* polar o-Hf0.5Zr0.5O2 with 12.5% of the cations replaced by Al and 3.12% of the O sites left vacant as compensation, film constrained in plane to the (001) net of the polar phase, biaxially strained by 0%, own lowest-energy orientation, alloy modeled by one Hf14Zr14Al4O62 SQS: HSE06 on r²SCAN+rVV10 geometries (remark: not checked against measurements; a more distorted form of the stress-free polar phase is lower; the best-oriented polar phase is strongly distorted) total energy relative to the ferroelectric orthorhombic (Pca2_1) film 0.0 meV per formula unit